crystal  symmetry  system  theory  result  expt.
Y2CS  R-3m  -  PET-MAD-S 1.6 (machine-learned potential)  elastic tensor component C<sub>44</sub> 81.11 GPa; ν (Hill average) 0.191; polycrystalline longitudinal sound velocity 6.463 km s⁻¹; v<sub>t</sub> (polycrystal) 3.994 km s⁻¹; θ<sub>D</sub> from the mean sound velocity 490.3 K  -
Ag<sub>3</sub>TaS<sub>3</sub>Te  R3m, No. 160  -  MACE-MPA-0 (machine-learned potential)  elastic tensor component C<sub>44</sub> 10.48 GPa; ν (Hill average) 0.283; polycrystalline longitudinal sound velocity 2.544 km s⁻¹; v<sub>t</sub> (polycrystal) 1.400 km s⁻¹; θ<sub>D</sub> from the mean sound velocity 148.6 K  -
ZrCrW  P-4m2  -  PET-OMat-S (machine-learned potential)  elastic tensor component C<sub>44</sub> 76.67 GPa; ν (Hill average) 0.326; polycrystalline longitudinal sound velocity 5.084 km s⁻¹; v<sub>t</sub> (polycrystal) 2.583 km s⁻¹; θ<sub>D</sub> from the mean sound velocity 335.2 K  -
Sr<sub>2</sub>AlNbO<sub>6</sub>  P4/mmm, No. 123  -  SevenNet-l3i5+D3(BJ) (machine-learned potential)  elastic tensor component C<sub>44</sub> 98.52 GPa; ν (Hill average) 0.252; polycrystalline longitudinal sound velocity 7.543 km s⁻¹; v<sub>t</sub> (polycrystal) 4.342 km s⁻¹; θ<sub>D</sub> from the mean sound velocity 622.6 K  -
Ir<sub>3</sub>Ni<sub>2</sub>  I4/mmm, No. 139  -  PET-OMat-S (machine-learned potential)  elastic tensor component C<sub>44</sub> 184.7 GPa; ν (Hill average) 0.279; polycrystalline longitudinal sound velocity 5.126 km s⁻¹; v<sub>t</sub> (polycrystal) 2.837 km s⁻¹; θ<sub>D</sub> from the mean sound velocity 399.1 K  -
InGa<sub>5</sub>BAs<sub>7</sub>  R3m, No. 160  -  PET-OMAD-S (machine-learned potential)  elastic tensor component C<sub>44</sub> 31.36 GPa; ν (Hill average) 0.274; empirically estimated Vickers hardness 5.395 GPa; polycrystalline longitudinal sound velocity 4.633 km s⁻¹; v<sub>t</sub> (polycrystal) 2.583 km s⁻¹; θ<sub>D</sub> from the mean sound velocity 305.0 K  -
Al<sub>7</sub>Sb<sub>5</sub>As<sub>2</sub>  R3m, No. 160  -  MACE-MPA-0 (machine-learned potential)  elastic tensor component C<sub>44</sub> 23.08 GPa; ν (Hill average) 0.304; empirically estimated Vickers hardness 3.882 GPa; polycrystalline longitudinal sound velocity 4.765 km s⁻¹; v<sub>t</sub> (polycrystal) 2.528 km s⁻¹; θ<sub>D</sub> from the mean sound velocity 277.2 K  -
ordered Pt<sub>5</sub>Al<sub>0.5</sub>Ga<sub>0.5</sub>As  I4/mmm, No. 139  -  SevenNet-l3i5 (machine-learned potential)  elastic tensor component C<sub>44</sub> 54.83 GPa; ν (Hill average) 0.392; polycrystalline longitudinal sound velocity 4.012 km s⁻¹; v<sub>t</sub> (polycrystal) 1.693 km s⁻¹; θ<sub>D</sub> from the mean sound velocity 225.6 K  -
ordered Sn<sub>0.5</sub>Ge<sub>0.5</sub>Se  P4/mmm, No. 123  -  DFT (r2SCAN)  elastic tensor component C<sub>44</sub> 24.08 GPa; ν (Hill average) 0.230; polycrystalline longitudinal sound velocity 4.287 km s⁻¹; v<sub>t</sub> (polycrystal) 2.538 km s⁻¹; θ<sub>D</sub> from the mean sound velocity 286.9 K  -
Sc<sub>3</sub>ZrIn<sub>2</sub>C<sub>2</sub>  P-3m1, No. 164  -  PET-OMAD-S (machine-learned potential)  elastic tensor component C<sub>44</sub> 44.03 GPa; ν (Hill average) 0.238; polycrystalline longitudinal sound velocity 5.338 km s⁻¹; v<sub>t</sub> (polycrystal) 3.130 km s⁻¹; θ<sub>D</sub> from the mean sound velocity 394.1 K  -
Zn<sub>3</sub>Hg<sub>4</sub>STe<sub>6</sub>  R3m, No. 160  -  PET-OMAD-S (machine-learned potential)  elastic tensor component C<sub>44</sub> 13.78 GPa; ν (Hill average) 0.358; polycrystalline longitudinal sound velocity 3.007 km s⁻¹; v<sub>t</sub> (polycrystal) 1.415 km s⁻¹; θ<sub>D</sub> from the mean sound velocity 151.9 K  -
YAuAg  I4mm, No. 107  -  MACE-MPA-0 (machine-learned potential)  elastic tensor component C<sub>44</sub> 29.92 GPa; ν (Hill average) 0.321; polycrystalline longitudinal sound velocity 3.598 km s⁻¹; v<sub>t</sub> (polycrystal) 1.849 km s⁻¹; θ<sub>D</sub> from the mean sound velocity 221.6 K  -
ordered Hg<sub>0.125</sub>Mg<sub>0.875</sub>S<sub>0.75</sub>Se<sub>0.25</sub>  P3m1, No. 156  -  PET-MAD-S 1.6 (machine-learned potential)  elastic tensor component C<sub>44</sub> 16.07 GPa; ν (Hill average) 0.346; polycrystalline longitudinal sound velocity 5.048 km s⁻¹; v<sub>t</sub> (polycrystal) 2.451 km s⁻¹; θ<sub>D</sub> from the mean sound velocity 284.2 K  -
Fe<sub>3</sub>Co<sub>2</sub>Al<sub>3</sub>  R3m, No. 160  -  MACE-MPA-0 (machine-learned potential)  elastic tensor component C<sub>44</sub> 91.09 GPa; ν (Hill average) 0.260; polycrystalline longitudinal sound velocity 6.990 km s⁻¹; v<sub>t</sub> (polycrystal) 3.980 km s⁻¹; θ<sub>D</sub> from the mean sound velocity 579.1 K  -
Ti<sub>5</sub>TaSb<sub>2</sub>  P-4m2, No. 115  -  MACE-MPA-0 (machine-learned potential)  elastic tensor component C<sub>44</sub> 40.29 GPa; ν (Hill average) 0.338; polycrystalline longitudinal sound velocity 5.271 km s⁻¹; v<sub>t</sub> (polycrystal) 2.607 km s⁻¹; θ<sub>D</sub> from the mean sound velocity 335.0 K  -
HfTa<sub>2</sub>Fe<sub>3</sub>  P4/mmm, No. 123  -  PET-OMat-S (machine-learned potential)  elastic tensor component C<sub>44</sub> 61.59 GPa; ν (Hill average) 0.344; polycrystalline longitudinal sound velocity 4.572 km s⁻¹; v<sub>t</sub> (polycrystal) 2.232 km s⁻¹; θ<sub>D</sub> from the mean sound velocity 304.4 K  -
LiMgPdPb  F-43m, No. 216  -  hybrid DFT (HSE06)  elastic tensor component C<sub>44</sub> 51.77 GPa; ν (Hill average) 0.307; polycrystalline longitudinal sound velocity 3.656 km s⁻¹; v<sub>t</sub> (polycrystal) 1.931 km s⁻¹; θ<sub>D</sub> from the mean sound velocity 245.5 K  -
CoPtCu<sub>3</sub>Al<sub>3</sub>  P4mm, No. 99  constrained to the CoPtNi<sub>3</sub>Al<sub>3</sub> lattice  MACE-MPA-0 (machine-learned potential)  elastic tensor component C<sub>44</sub> 125.3 GPa; ν (Hill average) 0.354; polycrystalline longitudinal sound velocity 5.789 km s⁻¹; v<sub>t</sub> (polycrystal) 2.750 km s⁻¹; θ<sub>D</sub> from the mean sound velocity 399.9 K  -
LuSiO  R-3m, No. 166  -  SevenNet-0 (machine-learned potential)  elastic tensor component C<sub>44</sub> 60.00 GPa; ν (Hill average) 0.336; polycrystalline longitudinal sound velocity 5.121 km s⁻¹; v<sub>t</sub> (polycrystal) 2.548 km s⁻¹; θ<sub>D</sub> from the mean sound velocity 337.6 K  -
ScNbInC  P-3m1  -  MACE-MPA-0 (machine-learned potential)  elastic tensor component C<sub>44</sub> 57.70 GPa; ν (Hill average) 0.263; polycrystalline longitudinal sound velocity 5.566 km s⁻¹; v<sub>t</sub> (polycrystal) 3.156 km s⁻¹; θ<sub>D</sub> from the mean sound velocity 403.6 K  -
Ta<sub>4</sub>C<sub>3</sub>  R-3m, No. 166  constrained to the Hf<sub>4</sub>C<sub>3</sub> lattice  SevenNet-l3i5 (machine-learned potential)  elastic tensor component C<sub>44</sub> 81.58 GPa; ν (Hill average) 0.257; polycrystalline longitudinal sound velocity 4.545 km s⁻¹; v<sub>t</sub> (polycrystal) 2.599 km s⁻¹; θ<sub>D</sub> from the mean sound velocity 354.6 K  -
La<sub>12</sub>NiAuIn<sub>4</sub>  P-62m, No. 189  -  PET-OMat-S (machine-learned potential)  elastic tensor component C<sub>44</sub> 16.77 GPa; ν (Hill average) 0.346; polycrystalline longitudinal sound velocity 2.748 km s⁻¹; v<sub>t</sub> (polycrystal) 1.333 km s⁻¹; θ<sub>D</sub> from the mean sound velocity 140.6 K  -
NaCl-type GaTe  -  -  DFT (LDA)  elastic tensor component C<sub>44</sub> 17.79 GPa; ν (Hill average) 0.321; polycrystalline longitudinal sound velocity 3.721 km s⁻¹; v<sub>t</sub> (polycrystal) 1.911 km s⁻¹; θ<sub>D</sub> from the mean sound velocity 221.8 K  GaTe (monoclinic, C2/m): Debye temperature = 158 K
Ag<sub>6</sub>Pd  R-3, No. 148  -  EAM (force field)  elastic tensor component C<sub>44</sub> 28.44 GPa; ν (Hill average) 0.357; polycrystalline longitudinal sound velocity 3.749 km s⁻¹; v<sub>t</sub> (polycrystal) 1.766 km s⁻¹; θ<sub>D</sub> from the mean sound velocity 231.6 K  -
ordered In<sub>0.375</sub>Al<sub>0.625</sub>P<sub>0.125</sub>As<sub>0.875</sub>  R3m, No. 160  -  MACE-MPA-0 (machine-learned potential)  elastic tensor component C<sub>44</sub> 23.85 GPa; ν (Hill average) 0.320; empirically estimated Vickers hardness 4.271 GPa; polycrystalline longitudinal sound velocity 5.000 km s⁻¹; v<sub>t</sub> (polycrystal) 2.572 km s⁻¹; θ<sub>D</sub> from the mean sound velocity 292.8 K  -
YV2Al4  I4/mmm  -  MACE-MPA-0 (machine-learned potential)  elastic tensor component C<sub>44</sub> 66.34 GPa; ν (Hill average) 0.227; polycrystalline longitudinal sound velocity 6.860 km s⁻¹; v<sub>t</sub> (polycrystal) 4.076 km s⁻¹; θ<sub>D</sub> from the mean sound velocity 522.2 K  -
MnFe<sub>7</sub>  I4/mmm, No. 139  -  PET-OMat-S (machine-learned potential)  elastic tensor component C<sub>44</sub> 104.4 GPa; ν (Hill average) 0.265; polycrystalline longitudinal sound velocity 5.601 km s⁻¹; v<sub>t</sub> (polycrystal) 3.169 km s⁻¹; θ<sub>D</sub> from the mean sound velocity 467.5 K  -
Ca5Al4Sn  P4/mmm  -  MACE-MPA-0 (machine-learned potential)  elastic tensor component C<sub>44</sub> 40.91 GPa; ν (Hill average) 0.204; polycrystalline longitudinal sound velocity 5.147 km s⁻¹; v<sub>t</sub> (polycrystal) 3.139 km s⁻¹; θ<sub>D</sub> from the mean sound velocity 348.9 K  -
Pt<sub>2</sub>ZnAl<sub>2</sub>  P-3m1, No. 164  external pressure of 8 GPa  PET-MAD-S 1.6 (machine-learned potential)  elastic tensor component C<sub>44</sub> 80.64 GPa; ν (Hill average) 0.325; polycrystalline longitudinal sound velocity 4.938 km s⁻¹; v<sub>t</sub> (polycrystal) 2.514 km s⁻¹; θ<sub>D</sub> from the mean sound velocity 338.6 K  -
CsKNa2Cd4P4  I4mm  -  PET-OMAD-S (machine-learned potential)  elastic tensor component C<sub>44</sub> 9.02 GPa; ν (Hill average) 0.248; polycrystalline longitudinal sound velocity 2.983 km s⁻¹; v<sub>t</sub> (polycrystal) 1.727 km s⁻¹; θ<sub>D</sub> from the mean sound velocity 193.8 K  -
TiCo<sub>3</sub>B<sub>2</sub>  P6/mmm, No. 191  -  PET-OMat-S (machine-learned potential)  elastic tensor component C<sub>44</sub> 173.8 GPa; ν (Hill average) 0.264; polycrystalline longitudinal sound velocity 7.924 km s⁻¹; v<sub>t</sub> (polycrystal) 4.490 km s⁻¹; θ<sub>D</sub> from the mean sound velocity 695.3 K  -
InGa2B2Sb5  R3m  -  MACE-MPA-0 (machine-learned potential)  elastic tensor component C<sub>44</sub> 22.05 GPa; ν (Hill average) 0.318; empirically estimated Vickers hardness 3.384 GPa; polycrystalline longitudinal sound velocity 3.864 km s⁻¹; v<sub>t</sub> (polycrystal) 1.997 km s⁻¹; θ<sub>D</sub> from the mean sound velocity 224.3 K  -